Computed values

compound	space group	method	volume per atom [Å^3/atom]
Li2MgF4	R-3m, no. 166	r2SCAN+rVV10	11.1